[r²SCAN+rVV10] perovskite-type BaTiO3 in which zirconium replaces 7 of the titanium atoms in 8 formula units, single quasirandom configuration, fully relaxed at zero pressure (remark: not checked against measurements): relative energy ΔE referenced to 0.125 perovskite BaTiO3 and 0.875 perovskite BaZrO3 = 27.8 meV per formula unit